Simulation summary

We ran HSEsol on Ca5Au4Ge in P4/mmm and found that its DOS near EF (about ±0.2 eV) is 0.493 states/eV per atom.

We ran PBEsol on TiNb7(100) in I4/mmm (6.9 Å slab) and found that its work function φ is 4.7 eV.